Simulation summary

ZrZn in R-3m was studied in r2SCAN+rVV10, where its formation enthalpy equals -0.3 eV atom⁻¹.